[r2SCAN+rVV10] Ga2AlSb3 [I-4m2]: mass density = 5.13 g/cm³, E_compound − E_competing phases = 3 meV per atom, E_coh = 3.25 eV per atom